Calculated properties

Task: estimate the transition-state theory on rev-vdW-DF2//r²SCAN+rVV10 result for H2O adsorbed on a full inhibitor layer of butanoic acid (bound by nPrCOOH → C4H7O2* + ½ H2; 6.1 per nm²) on bare Cu(111) surface (1.48 nm² of surface per supercell) (remark: r2SCAN+rVV10 missed its lab check on layers' densities and losses; includes a rearrangement of the surface; may be too slow, as its settled product isn't used).
Answer: activation energy for molecular desorption from the Arrhenius equation at 250 °C 0.53 eV, log10(k_des/s⁻¹) for molecular desorption at 150 °C 10.7, log10(k_des/s⁻¹) for molecular desorption at 250 °C 11.9 and log10(k_des/s⁻¹) for molecular desorption at 350 °C 12.8

Q: What does transition-state theory on optB88-vdW//r²SCAN+rVV10 give for tetrakis(dimethylamido)hafnium adsorbed on a full inhibitor layer of (dimethylamino)dimethyl(3,3,3-trifluoropropyl)silane (bound by SiMe2(C2H4CF3)(NMe2) + H* → SiC5H10F3* + C2H7N; 1.7 per nm²), less one molecule per cell, on amorphous HfO2 with 6.7 OH/nm² (1.19 nm² of surface per supercell) (remark: not checked against measurements; one patch of a glass that a learned potential made; with estimated vibrations)?
A: The activation energy for molecular desorption from the Arrhenius equation at 250 °C is 1.46 eV, the log10(k_des/s⁻¹) for molecular desorption at 150 °C is 1.7, the log10(k_des/s⁻¹) for molecular desorption at 250 °C is 5.0 and the log10(k_des/s⁻¹) for molecular desorption at 350 °C is 7.3.

Task: estimate the transition-state theory on rev-vdW-DF2//r²SCAN+rVV10 result for MoO2Cl2 adsorbed on a full inhibitor layer of 1,3-diisopropylimidazol-2-ylidene (bound by IiPr → C9H15N2* + ½ H2; 1.7 per nm²) on pristine TiN(100) (1.78 nm² of surface per supercell) (remark: not checked against measurements; its electronic state is in doubt; with estimated vibrations).
Answer: activation energy for molecular desorption from the Arrhenius equation at 400 °C 3.26 eV, log10(k_des/s⁻¹) for molecular desorption at 250 °C -12.3, log10(k_des/s⁻¹) for molecular desorption at 400 °C -5.3 and log10(k_des/s⁻¹) for molecular desorption at 550 °C -0.9

Q: What does transition-state theory on rev-vdW-DF2//r²SCAN+rVV10 give for tris(tert-butoxy)(hydroxy)silane adsorbed on a full inhibitor layer of (dimethylamino)trimethylsilane (bound by SiMe3(NMe2) + H* → SiC3H9* + C2H7N; 0.7 per nm²) on methylated a-SiO2 representing SiOCH, with surface densities of 2.8 nm⁻² for Si-CH3 and 1.4 nm⁻² for OH (1.45 nm² of surface per supercell) (remark: not checked against measurements; one patch of a glass that a learned potential made; the slab may have a lower form; with estimated vibrations)?
A: The activation energy for molecular desorption from the Arrhenius equation at 250 °C is 0.76 eV, the log10(k_des/s⁻¹) for molecular desorption at 150 °C is 10.6 and the log10(k_des/s⁻¹) for molecular desorption at 250 °C is 12.3.